| compound | symmetry | theory | lowest zone-center optical phonon frequency (negative if imaginary) [cm⁻¹] |
|---|---|---|---|
| Cu2AgPS4 | Pmn2_1 | PBEsol | 40.76 |